Compound, Space group, Case, Theory, Remark, Result
freestanding (100)-oriented nonpolar Pbcn Hf0.5Zr0.5O2 thin film with a thickness of 6 cation layers, -, "4.9 x 5.7 x 5.2 Å reference cell for hkl, interleaved Hf and Zr planes, top and bottom surfaces each with 1 H2O adsorbed per 30 Å² cell", r²SCAN+rVV10, this method missed its lab check, "surface energy (mean of both faces, relative to the crystal and free H2O at 0 K) 1.06 J/m2; energy change from the bare film (per H2O taken up, negative if favorable) -2.222 eV"
vacuum-separated ZrO2 (100) slab containing 8 cation planes and constructed from the tetragonal structure (space group P42/nmc), -, "indexing cell 3.6 Å × 3.6 Å × 5.2 Å, HF uptake of 1 per 37 Å² per side", r²SCAN+rVV10, not checked against measurements, "surface energy (mean of both faces, relative to the crystal and free HF at 0 K) 0.66 J/m2; energy relative to the bulk monoclinic (P21/c) phase and free HF at 0 K 254.4 meV per cation; energy of the crystal that it was cut from relative to the bulk monoclinic (P21/c) phase 60.9 meV per cation"
freestanding (010)-oriented nonpolar Pbcn HfO2 thin film with a thickness of 6 cation layers, -, "indices based on a 4.9 × 5.7 × 5.2 Å unit cell, bare surfaces", r²SCAN+rVV10, not checked against measurements, surface energy (mean of both faces) 1.74 J/m2; energy relative to the bulk monoclinic (P21/c) phase 582.7 meV per cation; energy of the crystal that it was cut from relative to the bulk monoclinic (P21/c) phase 120.4 meV per cation; magnitude of the difference between its faces' vacuum levels 0.00 eV
IrSi(011) surface, Pnma, "outer planes as cut: Si2/Si2/Ir2/Ir2 at depths of 0.0/1.1/1.9/2.1 Å, axes: 5.6 × 3.3 × 6.3 Å", optB88-vdW//rev-vdW-DF2, not checked against measurements, surface energy (at mid-range chemical potentials) 2.25 J/m2
a free-standing (100) film of 2 cation layers cut from β (C2/m) Ga2O3, -, "indexed on a 12.2 × 3.0 × 5.8 Å cell, bare", LDA on r²SCAN+rVV10 geometries, not checked against measurements, surface energy (mean of both faces) 0.74 J/m2; energy relative to the bulk β (C2/m) phase 408.0 meV per cation; magnitude of the difference between its faces' vacuum levels 0.00 eV
Rh, Fm-3m, "(557) surface, unreconstructed, vicinal to (111)", PBEsol, not checked against measurements, surface energy 2.67 J/m2
"unsupported ZnO(110) film (NaCl structure, Fm-3m, 7 cation layers)", -, clean slab, PBEsol on r²SCAN+rVV10 geometries, not checked against measurements; it may have no barrier to the lower form; only metastable, surface energy (mean of both faces) 1.62 J/m2; energy relative to the bulk wurtzite (P63mc) phase 597.1 meV per cation; magnitude of the difference between its faces' vacuum levels 0.00 eV
a free-standing (101) film of 4 cation layers cut from anatase (I41/amd) TiO2, -, "2×1 cell, with 2 × (O replaced by NH) on each face per 39 Å² cell", r²SCAN on r²SCAN+rVV10 geometries, not checked against measurements, "surface energy (mean of both faces, relative to the crystal and free NH3 and H2O at 0 K) 1.45 J/m2; energy change from the bare film (per O replaced by NH, taking up NH3 and giving off H2O, negative if favorable) 0.947 eV"
Si2Ta(11-20) surface, P6_422, outer planes as cut: Si2/Ta2Si2/TaSi2/Si2 at depths of 0.0/0.1/1.3/2.4 Å, RPBE//rev-vdW-DF2, not checked against measurements, surface energy 1.87 J/m2
Rh2Si(102) surface, Pnma, "outer planes as cut: Rh/Rh/Rh/Rh at depths of 0.0/0.4/0.6/0.7 Å, axes: 5.5 × 3.9 × 7.4 Å", RPBE//rev-vdW-DF2, not checked against measurements, surface energy (at mid-range chemical potentials) 2.27 J/m2
"unsupported ultrathin film of alpha-phase Al2O3 (corundum, R-3c) consisting of 6 cation layers parallel to (11-20)", -, "indexing cell 4.8 Å × 4.8 Å × 13.0 Å, NH3 uptake of 2 per 36 Å² per side", one-shot HSE06 on r²SCAN+rVV10 orbitals and geometries, not checked against measurements, "surface energy (mean of both faces, relative to the crystal and free NH3 at 0 K) 0.88 J/m2; energy relative to the bulk α (corundum, R-3c) phase and free NH3 at 0 K 162.4 meV per cation; energy change from the bare film (per NH3 taken up, negative if favorable) -1.385 eV"